Simulation summary

With r²SCAN+rVV10, we obtain for Rb3LiSc2Cl9 [P-3m1] an E_form of -2.38 eV per atom. With r2SCAN, we obtain for Cr8 Cu3 Ni1 Se16 [R3m, No. 160] an E_form of -0.70 eV per atom.